HSE12s run on AuCo₂Zr₃ (P4/mmm, tetragonal) (remark: doubtful: the cells may be in different spin or electronic states, so their differences needn't come from the stated change) finished: electronic density of states near the Fermi level (within about 0.4 eV) = 0.566 states/eV per atom
DFT-PBEsol run on Ga₃In (P4mm, tetragonal) finished: electronic density of states near the Fermi level (within about 0.4 eV) = 0.385 states/eV per atom
DFT-PBEsol run on Ti₄LaBa₃O₁₂ (P4/mmm, tetragonal), hafnium atom occupying a barium lattice site (site 2 of 3), substituted fraction x = 1/6 finished: electronic density of states near the Fermi level (within about 0.4 eV) = 0.328 states/eV per atom
DFT-PBEsol run on TiTa2Ge3Si3 (C2), Hf substituting for Ta, 25% Hf finished: electronic density of states near the Fermi level (within about 0.4 eV) = 0.289 states/eV per atom